{"formula": "dissociative electron ionisation of an isolated GeF(OH) molecule into Ge(OH)⁺, atomic fluorine and 2 outgoing electrons", "xc": "B2GP-PLYP-D3(BJ)//ωB97X-D3(BJ)", "remark": "not checked against measurements", "reaction threshold energy from thermochemistry at 0 K [eV]": 12.47}